DFT results

[SCAN+rVV10] monoclinic La₄TeSe₃At₄ (space group Cm, no. 8): hole mass (harmonic mean over directions) = 0.661 m_e